DFT results

amorphous indium-zinc oxide (1:5 In:Zn), O atom (neighbours Zn at 1.98 Å (which has 4 O), Zn at 2.00 Å (4 O), In at 2.08 Å (5 O), In at 2.29 Å (6 O)), defect-free, quenched sample 5, 1 eV broadening, energy scale calibrated to ZnO's measured peak by r²SCAN with half a core hole (remark: such values missed their lab check; a learned potential made the glass) → E_onset (O K-edge, σ = 0.25 Mb) 531.49 eV, centre of gravity of the oxygen K-edge X-ray absorption spectrum over 528–548 eV 538.57 eV, energy position of peak 1 of 2 in the O K-edge X-ray absorption near-edge structure 533.7 eV, O K-edge XAS peak position (peak 2 of 2) 537.5 eV